Calculated properties

the aqueous cleavage of the Si-Si bond of SiH2(OH)-SiH2BH3⁻ (a cluster model of boron-doped silicon) by OH⁻, 3 further explicit waters, etchant at 1 mol/L, an alternative to the lowest path found, associative path by r²SCAN-D4/SMD//B3LYP-D4 (remark: this method missed its lab check; continuum solvation is poor at so high a charge) => Gibbs energy barrier at 25 °C (largest rise from the reactants or any minimum reached first) 94.7 kJ/mol
defect of charge +2 consisting of holes self-trapped as a peroxide in an amorphous oxide of indium, gallium and zinc in the atomic ratio 5:1:3, in a few-Å radius around a VBM O site, initial first shell: 1 Zn at 1.89 Å and 3 In at 2.07, 2.24, 2.24 Å by HSE (remark: a learned potential made the glass; not checked against measurements, and a related check on crystals missed; a single hole may be bound too weakly; one site in one model) => effective correlation energy U -0.48 eV